First-principles data

Compound, Space group, System, Method, Remark, Principal ⁶⁹Ga hyperfine value (smallest in size) [MHz], Principal ⁶⁹Ga hyperfine value (middle in size) [MHz], Principal ⁶⁹Ga hyperfine value (largest in size) [MHz]
wurtzite GaN, P63mc, "B on Ga's site next to a vacancy of Ga, charge -1, spin 1, about C1 symmetry, nucleus: Ga with 4 N at 1.92 to 1.96 Å, 5.26 Å from the atom with the most spin", HSE06, the isotropic part lacks core polarization, -48.6, -49.9, -50.1
beta-gallium(III) oxide, -, "N replacing O next to a vacancy on the Ga sublattice, charge -1, spin 1/2, on the Ga site with 4 O at a mean 1.84 Å and the O site with 3 Ga at a mean 1.87 Å, about C1 symmetry, nucleus: Ga with 5 O at 1.92 to 2.01 Å and 1 N at 2.12 Å, part of the defect, 2.12 Å from the atom with the most spin", HSE06, this charge is never the stable one; the isotropic part lacks core polarization, -50.6, -51.5, -52.5
IGZO, P2/m, "Zn antisite on the Ga site, Ga and Zn ordered in rows, charge +1, spin 1, about Cs symmetry, nucleus: Ga with 5 O at 1.85 to 2.15 Å, 1.93 Å from the atom with the most spin, mean of 2 alike", HSE06, the isotropic part lacks core polarization, -32.6, -33.6, -34.4